Computed values

clean InAs(001)-(2×4)β2, reaction AsH3(g) → AsH2* + H* (dissociative adsorption; AsH2 goes to the In atom and H to the As atom) at a threefold atom at the trench's edge and the dimer atom that it bears (bare In and bare As), surface cell area 2.96 nm² by rev-vdW-DF2//r2SCAN+rVV10 (remark: r2SCAN+rVV10 missed its lab check on barriers) → transition-state energy relative to the adsorbed state 0.99 eV, energy of the transition state above the separated reactants 0.55 eV, reverse activation barrier Ea(rev) 1.21 eV
4H-SiC(0001) surface with each topmost Si atom terminated by one H atom, etch step (*C)Si(OH)3 + H2O(g) → *CH + Si(OH)4(g) (H2O breaking the last Si-C back bond; once the site has reacted with 2 H2O), 0.98 nm² supercell by r2SCAN+rVV10 (remark: this method missed its lab check on barriers; on the hexagonally stacked one of this polytype's two terraces) → intrinsic activation barrier (referenced to the adsorbed reactants) 1.54 eV, ΔETS vs. isolated reactants 0.96 eV
β-phase Si₃N₄ (0001) surface functionalized with chlorine at 6.0 atoms/nm² and NH at 6.0 groups/nm², etch step (*N)2SiCl2 + HF(g) → (*N)SiCl2F + *NH (HF breaking the Si-N back bond; once the site has reacted with 1 HCl; the site also has a dative bond to *NH2), 1.50 nm² supercell by rev-vdW-DF2//r2SCAN+rVV10 (remark: r2SCAN+rVV10 missed its lab check on barriers; a barrierless path may exist; includes the relief of any strain from the step before) → intrinsic activation barrier (referenced to the adsorbed reactants) 0.32 eV, ΔETS vs. isolated reactants 0.47 eV, overall activation energy (maximum energy increase from any state to any subsequent state) 0.47 eV
bare AlN(10-10), etch step SF6(g) → 3 F (each on 1 Al) + SF3 (on 1 N) (SF6 breaking its S-F bond), 0.93 nm² cell by RPBE//r2SCAN+rVV10 (remark: not checked against measurements; a spin crossing wasn't calculated) → intrinsic activation barrier (referenced to the adsorbed reactants) 0.11 eV, ΔETS vs. isolated reactants 0.33 eV, backward barrier 5.16 eV, overall activation energy (maximum energy increase from any state to any subsequent state) 0.33 eV
clean InN(000-1)-(2×2) with In adatoms, reaction N2H4(g) → N2H3* + H* (dissociative adsorption; N2H3 goes to the In adatom and H to the N rest atom) at an adatom and the nearest rest atom (bare In and bare N), surface cell area 1.30 nm² by RPBE//r2SCAN+rVV10 (remark: r2SCAN+rVV10 missed its lab check on barriers) → transition-state energy relative to the adsorbed state 0.27 eV, energy of the transition state above the separated reactants -0.47 eV, reverse activation barrier Ea(rev) 1.40 eV
amorphous SiO2 with 4.1 OH per nm², etch step (*O)2SiF2 + H(g) → (*O)SiHF2 + *O• (H• breaking the Si-O back bond, from the Si side; once the site has reacted with 1 HF), at a site with one Si that starts bonded to F at 1.57, F at 1.58, O at 1.60 and O at 1.61 Å, whose 1.61 Å bond breaks, 1.45 nm² cell by HSE06-D3(BJ)//r2SCAN+rVV10 with a CCSD(T) cluster correction (remark: this method missed its lab check on barriers; a lower path may exist; one patch of a glass that a learned potential made; one site of one small amorphous model; semilocal DFT tends to lower or remove radicals' barriers; the saddle may be that of another motion; the surface is metastable, as it has a lower form) → intrinsic activation barrier (referenced to the adsorbed reactants) 2.97 eV, ΔETS vs. isolated reactants 2.94 eV, backward barrier 0.98 eV, overall activation energy (maximum energy increase from any state to any subsequent state) 2.97 eV
monoclinic HfO₂(-111) ALD starting surface with 2.3 terminal hydroxyls and 2.3 bridging hydroxyls (OH) per nm², reaction O-GaEt2* + H2O → O-GaEt(OH)* + C2H6 (co-reactant's ligand exchange; following O-H* + GaEt3 → O-GaEt2* + C2H6; the grafted Ga is bonded to one O and one OH of the surface), surface cell area 1.31 nm² by rev-vdW-DF2//r2SCAN+rVV10 (remark: r2SCAN+rVV10 missed its lab check on barriers; a higher saddle may lie on the way; the barrier may be largely the molecule's release from another site; the saddle covers only a later part of the step) → transition-state energy relative to the adsorbed state 1.25 eV, energy of the transition state above the separated reactants 0.00 eV
ZnSnO₃ (amorphous), reaction Zn-O + H2O → Zn-OH + H-O of one molecule with one Zn-O bond, one representative 2.06 Å bond forming angles of 86°, 109° and 118° at O, with 4 O ligands on the attacked Zn and 3 Zn and 1 Sn on the leaving O by rev-vdW-DF2 on r2SCAN+rVV10 geometries (remark: barely checked against measurements; a learned potential made the glass; other bonds change too; probably about 0.2 eV too low, to judge by coupled cluster on molecules; the search is unsure in glasses with a metal; includes the molecule's move from another atom, where it may react more easily) → activation energy Ea from the lowest-energy pre-reaction state at the bond 0.27 eV
clean InAs(110) surface, reaction Bi (adatom) + As (top layer) → Bi (top layer) + As (adatom) (an adatom's exchange into the top layer), surface cell area 1.57 nm² by r2SCAN+rVV10 (remark: not checked against measurements) → energy barrier 0.86 eV, reverse barrier from an intermediate 0.51 eV
otherwise bare GaN(10-10), reaction NH3(g) + CH3* → NH2* + CH4(g) (exchange with a surface group; the molecule's H atom bonds to the surface group's C atom, and the rest of the molecule stays on the surface) at a surface In atom next to N, H* on an N next to the site, 1.32 nm² cell by r2SCAN+rVV10 (remark: not checked against measurements) → transition-state energy relative to the adsorbed state 1.57 eV, energy of the transition state above the separated reactants -0.07 eV, ΔE‡_rev (adsorbed products) 0.92 eV
otherwise H-passivated Si(110) surface, reaction SiH3CH3(g) → SiH3* + CH3* (dissociative adsorption) at two top atoms that face each other across a trough (bare Si and bare Si), surface cell area 1.25 nm² by rev-vdW-DF2//r2SCAN+rVV10 (remark: r2SCAN+rVV10 missed its lab check on barriers) → transition-state energy relative to the adsorbed state 0.50 eV, energy of the transition state above the separated reactants 0.25 eV, reverse activation barrier Ea(rev) 2.46 eV, overall activation energy, largest rise from any state to a later one 0.50 eV
amorphous hydrogenated silicon with 10 at.% hydrogen content (simulated as H₁₂Si₁₀₈), reaction Si-Si + CH3OH → Si-OCH3 + H-Si of one molecule with one Si-Si bond, at one 2.45 Å bond picked for a low transition state, with the attacked Si bonded to 1 H and 3 Si, and the leaving Si to 4 Si at angles of 109°, 119° and 122° to the bond by rev-vdW-DF2 on r2SCAN+rVV10 geometries (remark: barely checked against measurements; a learned potential made the glass; probably about 0.2 eV too low, to judge by coupled cluster on molecules) → activation energy Ea from the lowest-energy pre-reaction state at the bond 1.24 eV
(2×2) reconstruction of clean InP(111)A, reaction CBr4(g) → CBr3* + Br* (dissociative adsorption; CBr3 goes to the P atom and Br to the In atom) at two bonded surface atoms (bare In and bare P), surface cell area 1.80 nm² by HSE06-D3(BJ)//r2SCAN+rVV10 (remark: r2SCAN+rVV10 missed its lab check on barriers; a spin crossing wasn't calculated) → transition-state energy relative to the adsorbed state 0.62 eV, energy of the transition state above the separated reactants -0.11 eV, reverse activation barrier Ea(rev) 1.40 eV, overall activation energy, largest rise from any state to a later one 0.62 eV
H-covered Ge(111) with one adatom bound to each topmost Ge, etch step (*Ge)SiI3 + H2O(g) → *GeH + SiI3(OH)(g) (H2O breaking the last Si-Ge back bond), 1.25 nm² supercell by rev-vdW-DF2//r2SCAN+rVV10 (remark: r2SCAN+rVV10 missed its lab check on barriers) → intrinsic activation barrier (referenced to the adsorbed reactants) 1.58 eV, ΔETS vs. isolated reactants 1.37 eV, ΔE‡_rev (adsorbed products → TS) 1.88 eV, overall energy barrier (largest increase from any state to a subsequent one, including desorption) 1.58 eV
bare Co(0001) surface, reaction W(CO)5* → W(CO)4* + CO* (further dissociation; following W(CO)6 → W(CO)5* + CO*; the grafted W is bonded to three Co of the surface), surface cell area 0.84 nm² by RPBE//r2SCAN+rVV10 (remark: not checked against measurements; the saddle may be that of another motion) → activation barrier relative to the start of the reaction pathway 0.26 eV, reverse activation barrier Ea(rev) -0.01 eV
wurtzite ZnO(10-10), hydroxylated with 3.0 nm⁻² terminal OH, 3.0 nm⁻² bridging OH and 3.0 nm⁻² H₂O, reaction O-H* + Ta(NMe2)5 → O-Ta(NMe2)4* + HNMe2 (first ligand exchange), surface cell area 1.34 nm² by RPBE//r2SCAN+rVV10 (remark: r2SCAN+rVV10 missed its lab check on barriers; a barrierless path may exist; crowded by its periodic images) → transition-state energy relative to the adsorbed state 0.04 eV, energy of the transition state above the separated reactants 1.61 eV, ΔE‡_rev (adsorbed products) 0.34 eV
hydrogen-passivated silicon (001) 2×1 surface having SB steps with rebonded edge atoms, reaction H* + H* → H2(g) (recombinative desorption) at the two atoms of the upper terrace's last dimer (Si-H and Ge-H), surface cell area 4.73 nm² by HSE06-D3(BJ)//r2SCAN+rVV10 with a ωB97M-V cluster correction (remark: r2SCAN+rVV10 missed its lab check on barriers) → energy barrier 2.44 eV, ΔE‡_rev (adsorbed products) 0.58 eV
H/Ge(001)-(2×1) (H on the remaining sites, one Ga at the other end of the first atom's dimer), reaction Cl* + H* → HCl(g) (recombinative desorption) at neighbouring atoms of two dimers in one row (Ge-Cl and Ge-H), Ga without H, 2.56 nm² supercell by r2SCAN+rVV10 (remark: this method missed its lab check on barriers; no saddle was found) → energy barrier 2.19 eV
clean GaAs(110), reaction PH3(g) → PH2* + H* (dissociative adsorption; PH2 goes to the Ga atom and H to the N atom) at two bonded surface atoms (bare Ga and bare N), 1.35 nm² cell by rev-vdW-DF2//r2SCAN+rVV10 (remark: r2SCAN+rVV10 missed its lab check on barriers) → transition-state energy relative to the adsorbed state 0.92 eV, energy of the transition state above the separated reactants 0.26 eV, reverse activation barrier Ea(rev) 1.72 eV
clean GaAs(001)-β2(2×4), reaction Sb(CH3)3(g) → Sb(CH3)2* + CH3* (dissociative adsorption; Sb(CH3)2 goes to the As atom and CH3 to the Ga atom) at a threefold atom at the trench's edge and the dimer atom that it bears (bare Ga and bare As), 2.55 nm² cell by RPBE//r2SCAN+rVV10 (remark: r2SCAN+rVV10 missed its lab check on barriers; a higher saddle may lie on the way; a lower path may exist) → transition-state energy relative to the adsorbed state 1.75 eV, energy of the transition state above the separated reactants 1.54 eV, reverse activation barrier Ea(rev) 1.84 eV
otherwise pristine mixed-dimer GaP(001)(2×4), reaction PH3(g) + Cl* → PH2* + HCl(g) (exchange with a surface group; the molecule's H atom bonds to the surface group's Cl atom, and the rest of the molecule stays on the surface) at a surface Ga atom, with H bound to one P next to the site, in a cell of 2.36 nm² by RPBE//r2SCAN+rVV10 (remark: not checked against measurements; a lower path may exist; the barrier may be largely the molecule's release from another site) → transition-state energy above the adsorbed reactants 1.22 eV, ΔETS (vs. separated reactants) 1.01 eV, ΔE‡_rev (adsorbed products → TS) 0.28 eV, overall energy barrier including desorption (largest rise from any state to a subsequent one) 1.22 eV
bare W(110), reaction F* + H* → HF (ligand's removal by adsorbed hydrogen; following HF → F* + H*), 1.13 nm² cell by RPBE//r2SCAN+rVV10 (remark: not checked against measurements) → energy barrier 1.55 eV, ΔE‡_rev (adsorbed products) 0.13 eV, overall energy barrier including desorption (largest rise from any state to a later one) 1.55 eV
GeS₂ (amorphous), reaction Ge-S + NH3 → Ge-NH2 + H-S of one molecule with one Ge-S bond, scission of one 2.42 Å bond chosen for its low-energy product, with 2 S around the attacked germanium and 2 Ge subtending 89° at the leaving sulfur by rev-vdW-DF2 on r2SCAN+rVV10 geometries (remark: barely checked against measurements; a learned potential made the glass; probably about 0.2 eV too low, to judge by coupled cluster on molecules; the highest of 2 saddles) → activation energy Ea from the lowest-energy pre-reaction state at the bond 0.92 eV
OH-terminated β-Ga₂O₃(010) with 5.8 terminal OH/nm² plus 5.8 bridging OH/nm², reaction O-GaEt2* + N2O → O-GaEt(OEt)* + N2 (oxidant's insertion; following O-H* + GaEt3 → O-GaEt2* + C2H6; the grafted Ga is bonded to one O and one OH of the surface), surface cell area 1.37 nm² by rev-vdW-DF2//r2SCAN+rVV10 (remark: not checked against measurements) → transition-state energy relative to the adsorbed state 1.87 eV, energy of the transition state above the separated reactants 1.58 eV, ΔE‡_rev (adsorbed products) 4.78 eV, overall energy barrier including desorption (largest rise from any state to a later one) 1.87 eV